First-principles data

At the r²SCAN level, the Ni interstitial (Niᵢ) in SrHgCd₂ [Cmcm] shows a Ni–host binding energy for a single guest atom of -0.77 eV, a relaxation volume Ω_rel of an interstitial nickel atom of 10.6 Å3 and a change in total cell magnetisation on addition of one nickel atom of 0.00 μ_B. According to revTPSS, the Ni interstitial (Niᵢ) in TiTaSi [Fddd] has a Ni–host binding energy for a single guest atom of -2.09 eV, a relaxation volume Ω_rel of an interstitial nickel atom of 11.5 Å3 and a change in total cell magnetisation on addition of one nickel atom of 0.00 μ_B.